We ran r2SCAN on a (110) film of PdNi3 (about 8 Å thick ({111} on the underlying cubic axes)) and found that its net moment is 0.69 μB/atom. When the TiCrO₄(100) surface in Pmn2₁ (7.3 Å thick film) is calculated with WC, the net moment is 0.33 μB/atom. We ran RPBE on a slab model of the (111) surface of cobalt metal (approximately 8 Å thick) and found that its net moment is 1.66 μB/atom. We ran PBEsol on the L10 NiFe(101) surface in P4/mmm (16.5 Å thick film) and found that its net moment is 1.68 μB/atom. When the fcc elemental iron(110) surface in Fm3̄m (9.9 Å thick film) is calculated with PBE, the net moment is 2.05 μB/atom. We ran PBE on Fe₂Ni in C2/m and found that its net moment is 1.89 μB/atom. We ran HSE03 on a two-dimensional (2D) nanosheet of ScFeCl₆ and found that its net moment is 0.62 μB/atom. When the FeCo₃(110) surface in Pmmm (8.0 Å thick film) is calculated with PBEsol, the net moment is 1.87 μB/atom. We ran LDA on SnCrO₄ in Cmmm and found that its net moment is 0.33 μB/atom. We ran PBEsol on the MnFe₂Co(110) surface in P4mm (5.9 Å thick film) and found that its net moment is 2.14 μB/atom. We ran PBE on a slab model of the (010) surface of CoFe (approx. thickness: 12 Å, orientation: {110} (parent cubic basis), substitution: Mo for outermost Fe) and found that its net moment is 1.46 μB/atom. When Hg₂MnReO₆ in Fm3̄m is calculated with PBEsol (remark: not the ground state), the net moment is 0.39 μB/atom. When a sheet of TiCrBr6 is calculated with PBE, the net moment is 0.50 μB/atom. We ran HSE06 on BaCuF₄ in Cmc2₁ and found that its net moment is 0.17 μB/atom. We ran LDA on ScTaFeCo in P4mm and found that its net moment is 0.16 μB/atom. We ran PW91 on the Co₃Ag(100) surface in I4/mmm (5.5 Å thick film) and found that its net moment is 1.38 μB/atom.